Q: What does DFT-r2SCAN give for a (100)-oriented orthorhombic WB surface (6.3 Å film)?
A: The nearest-neighbor distance averaged over all atoms is 2.054 angstrom, the film thickness t from the outermost nuclear positions is 4.773 angstrom and the shortest interatomic distance d_min is 1.813 angstrom.